Calculated properties

Compound & System & Method & Remark & Result \\
\hline
molecular O$_{2}$ at an interstitial site in a-Ga-Zn-O (Ga:Zn atomic ratio 2:1) & void-adjacent site whose q = 0 configuration is triplet O$_{2}$ with neither O metal-bound & HSE06 (relaxed in HSE06) & a learned potential made the glass; not checked against measurements, and a related check on crystals missed; one site in one model & effective correlation energy U_eff 0.41 eV \\
(101) surface of α-cristobalite SiO$_{2}$ with a single-silanol density of 4.9 nm⁻² & N atom (in a molecule with no bond to the surface; bonded to 2 H and C; accepting an H bond from O, donating an H bond to O) of intact adsorbed (3-aminopropyl)triethoxysilane, at a coverage of 0.61/nm² & PBEsol ΔSCF on r²SCAN+rVV10 geometries & not checked against measurements & core-level N 1s binding-energy shift (relative to N bonded to 2 H and C in gaseous APTES) 0.41 eV \\
strained Si$_{0.5}$Ge$_{0.5}$(001)-(2×1):H, lattice-matched in plane to Si (strain −2.0%) & reaction SiH4(g) + H* → SiH3* + H2(g) (exchange with a surface group; the molecule's Si atom gives one of its own H atoms to the leaving group, and takes the surface's) at a surface Si atom, 2.36 nm² slab cell & r²SCAN+rVV10 & not checked against measurements; one random arrangement of the alloy & activation barrier relative to the adsorbed state 2.38 eV; saddle-point energy relative to the separated reactants 2.18 eV; E$_{b}$,rev referenced to the adsorbed products 2.39 eV; E$_{a}$,overall incl. desorption (largest energy increase from any state to a later one) 2.38 eV \\
EtNH2 adsorbed on amorphous Al2O3 with 7.2 OH per nm² & coverage 0.90 per nm², intact & r²SCAN+rVV10 & one small patch, and a learned potential made the glass; the surface is metastable, as it has a lower form & surface distortion energy 0.47 eV; ΔE$_{def}$ of the adsorbate 0.02 eV; E$_{int}$ between the deformed adsorbate and surface -1.97 eV; non-local van der Waals contribution to the adsorption energy -0.23 eV \\